Calculated properties

Crystal	Case	Theory	Remark	Desorption energy of the gaseous product [eV]
clean (001) surface of C54-TiSi2	reaction C6H9* + H2O → hexyne + OH* at a full inhibitor layer of 3-hexyne (bound by hexyne → C6H9* + H*; 2.6 per nm²), 1.57 nm² cell	optB88-vdW//r²SCAN+rVV10	r2SCAN+rVV10 missed its lab check on layers' densities and losses; the slab has a lower form	1.72
Si(100)-(2×1), with one H on each dimer atom, carrying the product of Si-H* + MoO2Cl2 → Si-MoO2Cl* + HCl (with one of its O inserted into a bond of the surface)	reaction MoOCl(μ-O)* + H2 → MoHO(μ-O)* + HCl, 1.18 nm² cell	HSE06-D3(BJ)//r²SCAN+rVV10	not checked against measurements; the precursor's own reaction is doubtful	0.55